DFT results

formula & space group & case & theory & remark & result & observed \\
\hline
WTi2VO8 & C222 & - & SCAN & - & magnetic moment 0.2 μB/atom & - \\
Ce2Ru3Pt3B4 & P6/mmm & +1.5% uniaxial strain along [0001], other dimensions held & GGA-PBEsol & doubtful & magnetic moment 0.0 μB/atom & - \\
tetragonal N$_{2}$ScTi & P4/mmm & - & GGA-PBEsol & - & density of states within about 0.4 eV of the Fermi level 0.276 states/eV per atom & - \\
hexagonal InLiO$_{2}$ & P6$_{3}$/mmc & - & DFT-LDA & doubtful & hole mass (harmonic mean over directions) 1.732 m_e & - \\
tetragonal Ge$_{2}$HfO$_{8}$Zr & I$\bar{4}$ & biaxially strained by -2% in the (001) plane & GGA-PBEsol & - & volume 10 Å³/atom & - \\
γ-CuTi & - & under an applied pressure of 10 GPa & GGA-PBEsol & - & lattice constant a 3.012 Å; lattice constant c 5.738 Å; density 7.106 g/cm³; mean distance to the nearest neighbour 2.515 Å; shortest distance from Cu to its first shell of neighbours 2.475 Å; longest distance from Cu to its first shell of neighbours 2.671 Å & CuTi (amorphous) at ambient pressure: density = 6.25 g/cm³; CuTi (B11, P4/nmm) at ambient pressure: a = 3.108 Å \\
tetragonal CoFe$_{3}$Ni$_{2}$ & P4/mmm & biaxially strained by +1% in the (001) plane & GGA-PBE & - & magnetic moment 1.8 μB/atom & - \\
tetragonal InN$_{4}$Sc$_{2}$Y & I4/mmm & - & PBEsol+SOC & - & calculated band gap 0.6 eV & - \\
Sn3N4 & P31c & - & GGA-PBEsol & - & density 5.786 g/cm³; mean distance to the nearest neighbour 2.030 Å; lattice constant a 9.105 Å; lattice constant c 6.590 Å; mean distance from the Sn site to its 4 nearest neighbours 2.041 Å & Sn3N4 (γ, spinel, Fd-3m): density = 7.42 g/cm³ \\
Mg2ZnCl6 & C2/m & +2% biaxial strain in the (100) plane, other dimensions held & PBE+D3(BJ) & - & mean distance to the nearest neighbour 2.489 Å; shortest distance from Mg to its first shell of neighbours 2.499 Å; longest distance from Mg to its first shell of neighbours 2.518 Å & - \\
rhombohedral CMoNNb & R3m & under an applied pressure of 3 GPa & GGA-PBE & - & change in volume -1.054 % & - \\
Rb6AuCuO2 & P-6m2 & - & r²SCAN0 & - & calculated band gap 2.8 eV & - \\